Calculated properties

Al8Sb7P (space group F-43m) by HSE => magnetic moment 0.00 μB per atom